r2SCAN gives Heusler GaNbRu2 [Fm-3m, #225] a ratio of bulk modulus to shear modulus of 2.03, a longitudinal wave speed c_L of 6.34 km/s, a transverse sound velocity of 3.45 km/s, a v_m of 3.85 km/s, a Debye temperature of 469 K and a lower limit of lattice thermal conductivity of 1.2 W/(m·K).

r2SCAN+U gives PbMn3P3O12 [Imma, #74] a magnetization M of 0.00 μ_B/atom.

r2SCAN predicts that NpKO4 [P21/c, #14] has a density of states effective mass for electrons of 40 m_e, an electron effective density of states (Nc) at 300 K of 6.3e+21 per cm³, an energy difference between the first and second conduction bands of 0.00 eV, a valence-band hole effective mass of 2.4 m_e, an effective hole mass for density of states calculations of 3.0 m_e and a N_V (300 K) of 1.3e+20 per cm³.

r2SCAN gives NbSrO2N [I4cm, #108] an atomic volume of 13.4 Å^3/atom.

r2SCAN+rVV10 predicts that C12H12CoN10O2 [Aea2] has an in-plane conduction-band effective mass of 6.0 m_e, a density of states effective mass for electrons of 5.9 m_e, an electron effective density of states (Nc) at 300 K of 3.6e+20 per cm³, an energy separation to the next conduction band of the same spin of 0.00 eV, an opposite-spin CB edge relative to the overall CB minimum of 0.67 eV and a valence-band hole effective mass of 27 m_e.

r2SCAN predicts that YMg3Pt2 [C2/m] has an average Bader volume of Y of 15.9 Å3, an average Bader volume of Mg of 7.9 Å3 and an average Bader volume of Pt of 41.9 Å3.

r2SCAN predicts that Ir12TaTi3 [P4/mmm, #123] has a 400–700 nm absorption cross section per volume of a sphere in water in the small-particle limit of 5.5 μm²/μm³ and a 700–1350 nm absorption cross section per volume of a sphere in water in the small-particle limit of 4.3 μm²/μm³.

r2SCAN predicts that SnAu3La2Ge4 [P-4m2, #115] has an imaginary part of the dielectric constant due to interband transitions at 3 eV of 15 and an imaginary part of the dielectric constant due to interband transitions at 5 eV of 6.8.